* third transition state in the aqueous cleavage of the Si-C bond of SiF3-CH2SiH3 (a cluster model of SiC or SiCO) by NH2O⁻, 3 further explicit waters, etchant at 1 mol/L, associative path; at this point: 3 H transfers: ωB97M-V/SMD//B3LYP-D4 Si-C WBO (bond to leaving group) 0.66, partial charge on the central Si from IAO population analysis 1.83 e, leaving-carbon IAO charge -1.11 e
* transition state in the aqueous cleavage of the Si-C bond of Si(OH)3-C6H5 (a cluster model of a low-k film, as made or after a plasma) by water, 3 further explicit waters, in pure water, direct path with no adduct; at this point: Si-O forms, Si-C breaks and 4 H transfers: ωB97M-V/SMD//B3LYP-D4 Si-C WBO (bond to leaving group) 0.41, partial charge on the central Si from IAO population analysis 1.80 e, leaving-carbon IAO charge -0.46 e, bond order (Wiberg) of the nascent Si–O bond 0.57
* third transition state in the aqueous cleavage of the Si-C bond of Si(OH)2F-CH2SiH3 (a cluster model of SiC or SiCO) by NH2O⁻, 3 further explicit waters, etchant at 1 mol/L, associative path; at this point: Si-C breaks and H transfer: ωB97M-V/SMD//B3LYP-D4 Si-C WBO (bond to leaving group) 0.26, partial charge on the central Si from IAO population analysis 1.82 e, leaving-carbon IAO charge -1.14 e
* the first transition state in the aqueous cleavage of the Si-C bond of Si(OSiH3)2(OH)-CH3 (a cluster model of a low-k organosilicate) by HF with H3O⁺, 3 further explicit waters, etchant at 1 mol/L, its parts already together, associative path; at this point: Si-F forms and 3 H transfers: ωB97M-V/SMD//B3LYP-D4 Si-C WBO (bond to leaving group) 0.84, partial charge on the central Si from IAO population analysis 1.81 e, leaving-carbon IAO charge -0.92 e, bond order (Wiberg) of the nascent Si–F bond 0.17